Calculated properties

Task: estimate the MS1 result for a two-dimensional structure of manganese disulphide [P63mc] (2 monolayers).
Answer: ionization potential 5.7 eV

Q: What does r2SCAN give for MnNi4Ge [C2/m]?
A: The net magnetic moment is 0.8 μB per atom.

Q: What does PBEsol give for the (11-20) surface of BaSrCu2Si2 [P-3m1] (8.2 Å film)?
A: The calculated band gap is 0.0 eV.

Q: What does r2SCAN give for a (110)-oriented ScAuZnAl surface [F-43m] (9.1 Å thick layer)?
A: The mean distance to the nearest neighbour is 2.703 Å, the distance between the film's outermost nuclei is 7.919 Å and the shortest distance between two atoms is 2.633 Å.

Task: estimate the r2SCAN result for a (110)-oriented Pb2HgO2Cl2 surface [C2/m] (3.7 Å thick layer).
Answer: surface energy 0.3 J/m²

Task: estimate the r2SCAN result for a neutral barium-site vacancy (VBa) (next to 2 Rh) in Ba5RhAu2 [Pbam] (32-atom simulation cell).
Answer: density of states within about 0.4 eV of the Fermi level 0.673 states/eV per atom

Task: estimate the HSE12s result for a (001)-oriented ReAl12 surface [Im-3] (3.7 Å thick layer) (remark: doubtful: it includes the strain energy of another functional's geometry).
Answer: surface energy 1.4 J/m²

Q: What does HSE06 give for the (001) surface of Mo2IrNiGe2 [P-4m2] (6.3 Å film)?
A: The density of states within about 0.2 eV of the Fermi level is 0.288 states/eV per atom, the spin polarisation near the Fermi level is 40.08 % and the largest spin moment on one atom is 1.275 μB.